| formula | space group | functional | net moment [μB per atom] |
|---|---|---|---|
| LiAlSnSiN4 | I-4 | DFT-r2SCAN | 0.00 |